monoclinic hafnia, Cd incorporated on the Hf sublattice, net spin 1 μB at charge -1 and 0 μB at charge -2 by DFT (r2SCAN) (remark: one charge is never the lowest (negative U); such values missed their lab check) => effective phonon energy at charge -1, -1/-2 configuration coordinate 22 meV, energy released on relaxing charge state -2 from the equilibrium geometry of charge state -1 to its own 0.86 eV, electron–phonon coupling strength (Huang–Rhys factor) in charge state -2, from the geometry of charge state -1 24, effective phonon energy at charge -2, -1/-2 configuration coordinate 29 meV, luminescence band width at 0 K for capture of an electron by the defect with charge -1 0.49 eV
an isolated pair of neutral V and Hf atoms, lowest electronic state found, classical scattering by the repulsive part of the potential, by centre-of-mass energy by scalar-relativistic r²SCAN (remark: not checked against measurements) => diffusion cross section at 100 eV 3.90 Å², diffusion cross section at 300 eV 2.54 Å², diffusion cross section at 1000 eV 1.47 Å², diffusion cross section at 3000 eV 0.792 Å²